{"compound": "Zr4AuN2", "space_group": "I4/mmm", "method": "r2SCAN meta-GGA", "density [g/cm³]": 8.76, "energy above competing phases [meV/atom]": 73, "cohesive energy [eV/atom]": 6.41, "states at Fermi level [per eV per atom]": 0.51}
{"compound": "Mg-Ga compound Mg2Ga", "space_group": "P-62c", "expt.": "formation enthalpy -35.1 kJ/mol, or -0.12126 eV/atom (referred to solid Mg and solid Ga)", "method": "r2SCAN meta-GGA", "formation energy [eV/atom]": -0.15}
{"compound": "HfSnO4", "space_group": "Cmmm", "method": "r2SCAN+rVV10", "hole mass in the heaviest direction [mₑ]": 2.06, "holes' distance to the next band at their edge [eV]": 0.62, "electrons' least distance to the next band, among the states near their edge [eV]": 1.92, "holes' least distance to the next band, among the states near their edge [eV]": 0.52}
{"compound": "HfO2: polar orthorhombic HfO2 with 1 N added and 3 O removed, in charge state −1, structure 545805", "method": "PBEsol", "energy from the start [eV]": -0.77}
{"compound": "Be ZIF with Cl at position 2 and Cl at 4 and 5", "method": "PBE-D3", "refractive index": 1.539, "static permittivity": 2.62, "largest sphere that fits [Å]": 8.19}
{"compound": "Ba-La-Pt-Au compound BaLa4Pt4Au", "space_group": "Cmcm", "system": "(010) surface plane", "method": "r2SCAN+rVV10", "surface energy [J/m2]": 0.41}
{"compound": "CdI2-type GeI2", "space_group": "P-3m1", "method": "DD-r2SCANH with spin-orbit coupling", "excess of the least direct gap over the band gap by DD-r2SCANH [eV]": 0.02}
{"compound": "K-Pt compound KPt2", "space_group": "P6/mmm", "system": "(10-11) surface plane", "method": "GGA-PBE", "work function [eV]": 4.21}
{"compound": "rocksalt LaN", "space_group": "Fm-3m", "expt.": "formation enthalpy -72 kcal/mol (298 K)", "method": "r2SCAN meta-GGA", "formation energy [eV/atom]": -1.52}
{"compound": "Rb4H3Cl", "space_group": "Im-3m", "method": "r2SCAN+rVV10", "formation energy [eV/atom]": -0.74}
{"compound": "Ba2H3Br", "space_group": "P-3m1", "method": "r2SCAN meta-GGA", "density [g/cm³]": 4.53, "energy above competing phases [meV/atom]": -2, "cohesive energy [eV/atom]": 3.23}
{"compound": "gate stack of 5 nm HfO2 on 3.8 nm SiO2 with isolated Nb dopants in the HfO2", "method": "HSE06 hybrid DFT", "binding energy [eV]": 0.000}
{"compound": "Na3WO4Cl", "space_group": "P4/nmm", "method": "r2SCAN meta-GGA", "density [g/cm³]": 3.95, "energy above competing phases [meV/atom]": 3, "cohesive energy [eV/atom]": 4.93}
{"compound": "Ba2OBr2", "space_group": "Ibam", "method": "DD-r2SCANH with spin-orbit coupling", "computed band gap [eV]": 5.82}
{"compound": "FeBrCl", "space_group": "Pmm2", "method": "r2SCAN+rVV10", "largest atomic moment [μB]": 3.34, "magnetisation [T]": 0.00, "lead of parallel spins over the best other order [meV per magnetic atom]": -31}
{"compound": "SrN2", "space_group": "I4/mmm", "method": "BEEF-vdW", "formation energy [eV/atom]": -0.51}